PBEsol run on C40 VSi2 in P6422, (0001) surface, 6.4 Å film finished: work function = 4.09 eV [observed: VSi2 (P6222): work function = 3.2 eV (298 K)]
PBEsol run on orthorhombic ordered PdGe₀.₅Si₀.₅ in Pmn2₁, No. 31, (100)-oriented surface, 5.2 Å thick film finished: work function = 4.61 eV
PBE run on tetragonal CaBe₂Ge₂ in P4/nmm, No. 129, (100)-oriented surface, 8.1 Å thick film finished: work function = 3.88 eV
r²SCAN+rVV10 run on hexagonal TaN in P6₃/mmc, No. 194, (101̄0)-oriented surface, 10.0 Å thick film finished: work function = 4.44 eV [observed: TaN (phase not stated): work function = 4.3 eV (film, approximate, gate metal)]